Computed values

crystal, case, method, remark, suppression of the phonon thermal conductivity at 300 K [%], added lattice thermal resistivity Δ(1/κL) at 300 K [m K/kW]
4H-SiC, "substitutional bromine impurity at the carbon site, polytype 4H, site C_h, q = +3, N_def = 1E20 cm^-3, carrier scattering excluded, direction-averaged", HSE06 (partly with r²SCAN force constants) + T-matrix and Boltzmann transport, "the same calculation in r2SCAN missed its lab check on dopants that give free carriers; the defect's scattering is probably a little low; from a small supercell, whose images affect the defect strongly", 63, 3.7